| Formula | Space group | Method | Remark | Result |
|---|---|---|---|---|
| La2ScInO6 | P21/c | GGA-PBEsol | - | Hill shear modulus 69.32 GPa; E_VRH 181.8 GPa; isotropic Poisson ratio (VRH) 0.311; longitudinal wave velocity of the polycrystalline aggregate 6.202 km/s; isotropic aggregate V_S 3.249 km/s |
| Zr2Nb2Fe4AsP3 | Pm | PET-OMat-S (machine-learned potential) | - | Hill shear modulus 107.3 GPa; E_VRH 274.9 GPa; highest Γ-point phonon frequency of the simulation cell 410.4 1/cm; ZrNbFe2P2–ZrNbFe2As2 mixing energy (Pmn21 endmembers as reference) 5.807 meV/atom; isotropic Poisson ratio (VRH) 0.280; longitudinal wave velocity of the polycrystalline aggregate 6.771 km/s |
| CsFeS2O8 | No. 147 | PET-OMat-S (machine-learned potential) | not the ground state | Hill shear modulus 20.72 GPa; E_VRH 48.77 GPa; c11 66.00 GPa; c12 3.24 GPa; c13 15.30 GPa; c33 32.85 GPa |
| Ta2NiGe | P21/m | PET-OMat-S (machine-learned potential) | - | Hill shear modulus 63.56 GPa; E_VRH 171.3 GPa; isotropic Poisson ratio (VRH) 0.348; longitudinal wave velocity of the polycrystalline aggregate 4.548 km/s; isotropic aggregate V_S 2.196 km/s; Debye temperature from elastic wave velocities 294.5 K |
| VSn2O6 | No. 12 | MACE-MPA-0 (machine-learned potential) | - | Hill shear modulus 55.45 GPa; E_VRH 145.7 GPa; highest Γ-point phonon frequency of the simulation cell 689.7 1/cm; SnO2–VO2 mixing energy (C2/m endmembers as reference) 15.50 meV/atom; isotropic Poisson ratio (VRH) 0.314; longitudinal wave velocity of the polycrystalline aggregate 5.964 km/s |
| Fe3Co2Pt4 | No. 12 | PET-OMat-S (machine-learned potential) | - | Hill shear modulus 128.2 GPa; E_VRH 322.5 GPa; isotropic Poisson ratio (VRH) 0.258; longitudinal wave velocity of the polycrystalline aggregate 5.050 km/s; isotropic aggregate V_S 2.884 km/s; Debye temperature from elastic wave velocities 408.3 K |
| Ta3Nb2N5 | No. 187 | PET-MAD-S 1.6 (machine-learned potential) | - | Hill shear modulus 217.8 GPa; E_VRH 516.8 GPa; c11 540.2 GPa; c12 142.7 GPa; c13 100.7 GPa; c33 713.1 GPa |
| YPdBC | No. 129 | PET-MAD-S 1.6 (machine-learned potential) | - | Hill shear modulus 81.98 GPa; E_VRH 207.5 GPa; c11 244.7 GPa; c12 103.6 GPa; c13 89.08 GPa; c33 276.7 GPa |
| Mn5FeC2 | No. 31 | MACE-MPA-0 (machine-learned potential) | - | Hill shear modulus 110.8 GPa; E_VRH 285.4 GPa; highest Γ-point phonon frequency of the simulation cell 587.2 1/cm; Mn3C–Fe3C mixing energy (Pnma endmembers as reference) 12.23 meV/atom; isotropic Poisson ratio (VRH) 0.288; longitudinal wave velocity of the polycrystalline aggregate 6.783 km/s |
| LaGa2Al4 | No. 65 | PET-OMAD-S (machine-learned potential) | - | Hill shear modulus 9.02 GPa; E_VRH 25.94 GPa; isotropic Poisson ratio (VRH) 0.438; longitudinal wave velocity of the polycrystalline aggregate 4.106 km/s; isotropic aggregate V_S 1.361 km/s; Debye temperature from elastic wave velocities 173.3 K |
| Y4BS3 | No. 65 | PET-OMat-S (machine-learned potential) | - | Hill shear modulus 57.57 GPa; E_VRH 141.0 GPa; highest Γ-point phonon frequency of the simulation cell 440.5 1/cm; isotropic Poisson ratio (VRH) 0.224; longitudinal wave velocity of the polycrystalline aggregate 5.936 km/s; isotropic aggregate V_S 3.539 km/s |
| Zn2Ge2P3Sb | No. 5 | LDA | - | Hill shear modulus 47.60 GPa; E_VRH 118.6 GPa; highest Γ-point phonon frequency of the simulation cell 372.2 1/cm; isotropic Poisson ratio (VRH) 0.246; longitudinal wave velocity of the polycrystalline aggregate 5.394 km/s; isotropic aggregate V_S 3.131 km/s |
| Ti4Nb4Mo4Co3Cu | No. 215 | MACE-MPA-0 (machine-learned potential) | - | Hill shear modulus 66.82 GPa; E_VRH 179.3 GPa; highest Γ-point phonon frequency of the simulation cell 268.6 1/cm; TiNbMoCo–TiNbMoCu mixing energy (F-43m endmembers as reference) 5.888 meV/atom; isotropic Poisson ratio (VRH) 0.342; longitudinal wave velocity of the polycrystalline aggregate 5.856 km/s |
| Fe4AsPO11 | No. 1 | SevenNet-l3i5 (machine-learned potential) | not the ground state | Hill shear modulus 55.27 GPa; E_VRH 141.4 GPa; highest Γ-point phonon frequency of the simulation cell 992.2 1/cm; Fe4As2O11–Fe4P2O11 mixing energy (P-1 endmembers as reference) 4.195 meV/atom; isotropic Poisson ratio (VRH) 0.279; longitudinal wave velocity of the polycrystalline aggregate 6.474 km/s |
| Zr3TeSe2 | R32 | PET-OMAD-S (machine-learned potential) | - | Hill shear modulus 70.27 GPa; E_VRH 174.7 GPa; highest Γ-point phonon frequency of the simulation cell 250.6 1/cm; ZrTe–ZrSe mixing energy (P-6m2 endmembers as reference) 46.38 meV/atom; isotropic Poisson ratio (VRH) 0.243; longitudinal wave velocity of the polycrystalline aggregate 5.278 km/s |
| YSc2Al2N5 | C2/m | SevenNet-0 (machine-learned potential) | - | Hill shear modulus 104.4 GPa; E_VRH 268.2 GPa; highest Γ-point phonon frequency of the simulation cell 737.3 1/cm; isotropic Poisson ratio (VRH) 0.284; longitudinal wave velocity of the polycrystalline aggregate 8.732 km/s; isotropic aggregate V_S 4.793 km/s |